{"compound": "RuPd2NiGe2(001)", "space_group": "P-4m2, tetragonal", "system": "19.5-Å-thick slab", "method": "r²SCAN", "DOS near EF (about ±0.2 eV) [states/eV per atom]": 0.838}
{"compound": "Al3PAs2", "space_group": "I-4m2", "system": "(100) surface, 4.0 Å film", "method": "HSE06@PBE", "electron affinity [eV]": 3.38}
{"compound": "In2GaTe2Se(11-20)", "space_group": "P3m1, trigonal", "system": "4.2-Å-thick slab", "method": "r²SCAN", "vacuum work function [eV]": 4.62}
{"compound": "In2AlP3", "space_group": "P3m1, trigonal", "system": "neutral Al vacancy, periodic cell with 24 atoms", "method": "HSE06", "remark": "doubtful: the moment doesn't fit the electron count, so bands are partly filled on this k-mesh", "calculated widest band gap in the vicinity of the Fermi level [eV]": 0.789, "calculated occupied-unoccupied gap [eV]": 0.000, "total spin moment ms of the cell [μ_B]": 2, "largest on-site spin moment [μ_B]": 0.277}
{"compound": "PbSnO2", "space_group": "P4/nmm, tetragonal", "system": "nanosheet, 1 ML", "method": "PBE0@PBE", "remark": "doubtful", "electron affinity [eV]": 2.55}
{"compound": "PtAu(11-20)", "space_group": "P-6m2, hexagonal", "system": "7.0-Å-thick slab", "method": "PBEsol", "vacuum work function [eV]": 5.18}
{"compound": "InAlP2", "system": "(11-20) film, about 8 Å thick ({110} on the underlying cubic axes), with N for the outermost P", "method": "PBE", "electron affinity [eV]": 4.31}
{"compound": "CaAsTe3", "space_group": "R-3, rhombohedral", "system": "nanosheet, 1 ML", "method": "HSE06@PBE", "ionisation energy [eV]": 5.89}
{"compound": "Cd4Te3Se", "space_group": "P-43m", "method": "PBE", "calculated bandgap energy [eV]": 0.60}
{"compound": "ThCr2Si2-type BaPd2As2(100)", "system": "6.7-Å-thick slab", "method": "PBEsol", "vacuum work function [eV]": 3.75}
{"compound": "TaNbC2(11-20)", "space_group": "P-6m2, hexagonal", "system": "3.7-Å-thick slab", "method": "PBEsol+SOC", "DOS near EF (about ±0.2 eV) [states/eV per atom]": 0.312}
{"compound": "BaAl4", "space_group": "I4/mmm", "system": "(100) surface, 9.0 Å film", "method": "r²SCAN", "DOS near EF (about ±0.2 eV) [states/eV per atom]": 0.445}
{"compound": "ruthenium diselenide(100)", "space_group": "Pnnm, orthorhombic", "system": "9.8-Å-thick slab", "method": "PBEsol", "remark": "doubtful: it includes the strain energy of another functional's geometry", "γ_surf [J m⁻²]": 1.74}
{"compound": "chalcopyrite AgGaS2", "space_group": "I-42d", "observed": "electronic permittivity 5.7 (chalcopyrite), refractive index 2.4 (chalcopyrite, mid-infrared)", "method": "PBEsol", "remark": "doubtful", "average high-frequency dielectric constant": 7.514, "long-wavelength index of refraction (isotropic average)": 2.741}
{"compound": "MnHg2S3", "space_group": "I-4m2, tetragonal", "system": "As on the S site (next to 2 Hg and 2 Mn), 1 of 12 replaced", "method": "PBEsol", "remark": "doubtful", "total spin moment ms of the cell [μ_B]": 0.157, "largest on-site spin moment [μ_B]": 3.725}
{"compound": "KF", "system": "(110) film, about 11 Å thick, with Ag for the outermost K", "method": "PBEsol", "electron affinity [eV]": 4.39}